Simulation summary

Calculations on yttrium bismuth telluride (Y10Bi3Te3) (No. 189) with r2SCAN+rVV10 yield a states at the Fermi level of 0.46 per eV per atom.

Calculations on YZrRuIr intermetallic (No. 99) with DFT-r2SCAN yield a states at the Fermi level of 0.27 per eV per atom.

Calculations on La3CoIn intermetallic (No. 194) with DFT-r2SCAN yield a states at the Fermi level of 0.71 per eV per atom.

With DFT-r2SCAN, we obtain for Y2Fe15Al2 intermetallic (No. 166) a states at the Fermi level of 0.61 per eV per atom.

With DFT-r2SCAN, we obtain for calcium manganese sulfide (CaMn4S8) (No. 166) a states at the Fermi level of 0.31 per eV per atom.

Calculations on magnesium iridium silicide (Mg2Ir2Si) (No. 15) with DFT-r2SCAN yield a states at the Fermi level of 0.18 per eV per atom.

With DFT-r2SCAN, we obtain for TaNiRuRh intermetallic (No. 47) a states at the Fermi level of 0.74 per eV per atom.

Calculations on SrMg2Au2 intermetallic (No. 139) with DFT-r2SCAN yield a states at the Fermi level of 0.51 per eV per atom.

With DFT-r2SCAN, we obtain for Ca3AgIn3 intermetallic (No. 12) a states at the Fermi level of 0.47 per eV per atom.

Calculations on Sc4Mg5 intermetallic (No. 139) with DFT-r2SCAN yield a states at the Fermi level of 0.62 per eV per atom.

Calculations on LiAu6In intermetallic (No. 187) with DFT-r2SCAN yield a states at the Fermi level of 0.26 per eV per atom.

With DFT-r2SCAN, we obtain for La8Co3Au2 intermetallic (No. 12) a states at the Fermi level of 0.94 per eV per atom.